Simulation summary

* KFeCl$_{4}$ (potassium iron chloride) (P2$_{1}$/c): MACE-MPA-0 (machine-learned potential) formation energy -1.37 eV/atom
* RuPtNi$_{2}$Al$_{2}$ intermetallic (P4mm): r2SCAN-L (remark: doubtful: it includes the strain energy of another functional's geometry) formation energy -0.42 eV/atom
* ordered Mg$_{0.2}$Cd$_{0.8}$Te (R3m): r2SCAN+SOC (remark: doubtful: it includes the strain energy of another functional's geometry) formation energy -0.66 eV/atom
* BiSeI (P2$_{1}$/m): LAK (remark: doubtful: it includes the strain energy of another functional's geometry) formation energy -0.50 eV/atom [observed: BiSeI (Pnma): formation enthalpy -27.2 kcal/mol (vapour pressure measurement)]
* Sc$_{3}$CuZn$_{3}$Si$_{2}$ (scandium copper zinc silicide) (P$\bar{6}$2m): WC (remark: doubtful: it includes the strain energy of another functional's geometry) formation energy -0.63 eV/atom
* Mn$_{2}$TiSe$_{4}$ (manganese titanium selenide) (Cm): HSE (remark: doubtful: it includes the strain energy of another functional's geometry) formation energy -1.06 eV/atom
* Sr$_{2}$CdTeO$_{6}$ (C2/m): DFT-LDA (remark: doubtful: it includes the strain energy of another functional's geometry) formation energy -2.32 eV/atom
* InGeTe$_{3}$ (P2$_{1}$/m): r2SCAN+D3(BJ)+SOC (remark: doubtful: it includes the strain energy of another functional's geometry) formation energy -0.15 eV/atom